YAG (Y₃Al₅O₁₂) in Ia-3d, point defect Coᵢ by DD-RSH-CAM (remark: this charge state isn't settled) → Co–O nearest-neighbour bond length for charge -1 1.93 angstrom